Computed values

tetragonal LuNbO4 [P-4m2]; PBE (remark: without LO-TO splitting); highest-frequency Γ mode without LO–TO splitting 622 1/cm
TiO2-II [Pbcn], -1.5% uniaxial strain along [001]; r2SCAN; lowest zone-centre optic mode frequency (negative when imaginary) 151.1 1/cm
rhombohedral ordered HfS1.75Se0.25 [R3m]; PET-OMAD-S (machine-learned potential); K_0 44 GPa
rhombohedral Zn2SnGeO6 [R3], +1% strain applied along the [0001] axis; LDA; orientationally averaged effective hole mass (harmonic average) 2.215 m₀; E_strained − E_unstrained 0.704 meV atom⁻¹; axial stress under uniaxial loading (tensile positive) 2.071 GPa